First-principles data

Compound & Symmetry & System & Functional & Average electron effective mass [m₀] \\
\hline
Pb$_{2}$CaBr$_{6}$ & C2/m, monoclinic & free-standing 2D crystal, 2-layer-thick film & rVV10 & 0.53 \\
YHBrI & P-3m1 & sheet, 3 layers & DFT-LDA & 1.16 \\
Al$_{2}$GaScN$_{4}$ & Pm, monoclinic & - & TM & 0.28 \\
SnCd$_{2}$S$_{4}$ & I$\bar{4}$, tetragonal & - & DFT (PBEsol) & 0.17 \\
Zn$_{2}$SeTe & I$\bar{4}$2d, tetragonal & - & WC & 0.08 \\
TiCuNaF$_{6}$ & P312, trigonal & - & MS1 & 5.57 \\
BaSrMgSi2O7 & P21 & - & DFT (PBEsol) & 0.44 \\
InRhF6 & C2/m & sheet, 3 layers & HSE06+D3 & 1.56 \\